DFT results

DFT (r2SCAN) gives oxygen interstitial (O_i) in amorphous In-Zn oxide with In:Zn = 5:1 (where at net charge 0 the defect is a peroxide dumbbell, its two O ends bound to In at 2.12/2.19 Å and 2.18/2.42 Å respectively) (remark: a learned potential made the glass; not checked against measurements, and a related check on crystals missed; a single hole may be bound too weakly; one site in one model) an effective correlation energy U of -0.62 eV.